First-principles data

Y3InTe2 (space group Immm) by r2SCAN+rVV10 -> compression modulus 61 GPa
tetragonal Ba4In2Te2Se5 (space group P4/mbm, No. 127) by r2SCAN+rVV10 -> compression modulus 34 GPa
rhombohedral Co3Ge2 (space group R-3m, No. 166) by r2SCAN -> compression modulus 153 GPa
orthorhombic Zr3AlN (space group Cmcm, No. 63) by r2SCAN+rVV10 -> compression modulus 149 GPa
monoclinic LaSbO (space group P21/m, No. 11) by r2SCAN -> compression modulus 66 GPa
Zr5Sn3O (space group P63/mcm) by r2SCAN -> compression modulus 130 GPa
orthorhombic dicalcium ruthenate (Ca2RuO4) (space group Pbca, No. 61) by r2SCAN -> compression modulus 138 GPa
tetragonal Sc3Os2Tl (space group P4/mmm, No. 123) by r2SCAN -> compression modulus 117 GPa
monoclinic Pd4GaGe3 (space group Cm, No. 8) by r2SCAN -> compression modulus 130 GPa
hexagonal yttrium indate (space group P63cm, No. 185) by r2SCAN+rVV10 -> compression modulus 162 GPa
CaMgSi (space group Pnma) by r2SCAN+rVV10 -> compression modulus 54 GPa
triclinic Cs8K8Pb15RhCl48 (space group P-1, No. 2) by r2SCAN+rVV10 -> compression modulus 21 GPa
orthorhombic NbVCo (space group Amm2, No. 38) by r2SCAN -> compression modulus 195 GPa
orthorhombic Nb3Be3B (space group Imm2, No. 44) by r2SCAN -> compression modulus 193 GPa
UWC2 (space group Pnma) by r2SCAN -> compression modulus 254 GPa
trigonal titania (TiO2) (space group P3221, No. 154) by r2SCAN -> compression modulus 7 GPa [experiment: TiO2 (tetragonal): bulk modulus = 206 GPa (293 K, polycrystal average from single-crystal data)]